When TiRhCoSn (R3m) is calculated with PET-OMat-S (machine-learned potential), the shear modulus (Hill average) is 66.91 GPa, the Young's modulus (Hill average) is 177.3 GPa, the elastic constant C11 is 268.5 GPa, the elastic constant C12 is 125.0 GPa, the elastic constant C13 is 112.4 GPa and the elastic constant C33 is 280.5 GPa.

We ran HSE06 on Ba2Cu2Cd2O5 (C2/m) and found that its elastic Debye temperature is 223.7 K.

When NaBa4Ta3O12 (Im-3m) is calculated with r2SCAN, the mean electron effective mass is 0.83 m_e.

We ran r2SCAN on TiTe₃ (P4/mmm, #123) (-2% (110) biaxial strain) and found that its density of states within about 0.2 eV of the Fermi level is 0.498 states/eV per atom, its mean Fermi velocity is 7.546 10⁵ m/s, its spin polarisation near the Fermi level is 46.93 %, its largest spin moment on one atom is 1.647 μB, its energy relative to the unstrained cell is 11.09 meV/atom and its mean in-plane stress, positive in tension is -2.864 GPa.